barium lanthanum niobium oxide Ba₂LaNbO₆ (Fm3̄m, No. 225)
functional: r²SCAN shifted to the HSE06 gap
direct absorption onset at α = 10 μm⁻¹: 5.54 eV
α_dir(589 nm): 0.00 per μm
ideal solar conversion efficiency of a 0.5 micron thick PV cell without phonon-assisted absorption: 0.0 %

ZrB₁₂H₁₂ (C2/c, No. 15)
functional: r²SCAN shifted to the HSE06 gap
direct absorption onset at α = 10 μm⁻¹: 1.45 eV
ideal solar conversion efficiency of a 0.5 micron thick PV cell without phonon-assisted absorption: 27.8 %

elpasolite-type (NH₄)₂NaGaF₆
functional: r²SCAN shifted to the HSE06 gap
direct absorption onset at α = 10 μm⁻¹: 9.06 eV
α_dir(589 nm): 0.00 per μm
ideal solar conversion efficiency of a 0.5 micron thick PV cell without phonon-assisted absorption: 0.0 %

sodium osmium fluoride NaOsF₆ (Fm3̄m, No. 225)
functional: r²SCAN shifted to the HSE06 gap
direct absorption onset at α = 10 μm⁻¹: 3.87 eV
α_dir(589 nm): 0.00 per μm
ideal solar conversion efficiency of a 0.5 micron thick PV cell without phonon-assisted absorption: 0.2 %

Ra₂CaPoO₆ (Fm3̄m, No. 225)
functional: r²SCAN shifted to the HSE06 gap
direct absorption onset at α = 10 μm⁻¹: 4.11 eV
α_dir(589 nm): 0.00 per μm
ideal solar conversion efficiency of a 0.5 micron thick PV cell without phonon-assisted absorption: 1.0 %

lanthanum plutonium oxide La₂Pu₂O₇ (Fd3̄m, No. 227)
functional: r²SCAN shifted to the HSE06 gap
direct absorption onset at α = 10 μm⁻¹: 3.53 eV
α_dir(589 nm): 0.00 per μm
ideal solar conversion efficiency of a 0.5 micron thick PV cell without phonon-assisted absorption: 3.7 %

calcium vanadium oxide Ca₆VO₈ (I4/mmm, No. 139)
functional: r²SCAN+U shifted to the HSE06 gap
direct absorption onset at α = 10 μm⁻¹: 4.86 eV
α_dir(589 nm): 0.00 per μm
ideal solar conversion efficiency of a 0.5 micron thick PV cell without phonon-assisted absorption: 1.6 %

Rb2SrNiF6 (Fm-3m)
functional: r²SCAN+U shifted to the HSE06 gap
direct absorption onset at α = 10 μm⁻¹: 6.82 eV
α_dir(589 nm): 0.00 per μm
ideal solar conversion efficiency of a 0.5 micron thick PV cell without phonon-assisted absorption: 0.0 %

LaMn3Ga4O12 (Im-3)
functional: r²SCAN+U shifted to the HSE06 gap
direct absorption onset at α = 10 μm⁻¹: 4.72 eV
α_dir(589 nm): 0.00 per μm
ideal solar conversion efficiency of a 0.5 micron thick PV cell without phonon-assisted absorption: 0.0 %

cubic Rb₂Hg(CN)₄
functional: r²SCAN+rVV10 shifted to the HSE06 gap
direct absorption onset at α = 10 μm⁻¹: 7.49 eV
α_dir(589 nm): 0.00 per μm
ideal solar conversion efficiency of a 0.5 micron thick PV cell without phonon-assisted absorption: 0.0 %

silver copper bromide AgCuBr₄ (C2/c, No. 15)
functional: r²SCAN+rVV10 shifted to the HSE06 gap
direct absorption onset at α = 10 μm⁻¹: 1.10 eV
ideal solar conversion efficiency of a 0.5 micron thick PV cell without phonon-assisted absorption: 28.4 %

radium chromium niobium oxide Ra₂CrNbO₆ (Fm3̄m, No. 225)
functional: r²SCAN+U shifted to the HSE06 gap
direct absorption onset at α = 10 μm⁻¹: 4.53 eV
α_dir(589 nm): 0.00 per μm
ideal solar conversion efficiency of a 0.5 micron thick PV cell without phonon-assisted absorption: 0.0 %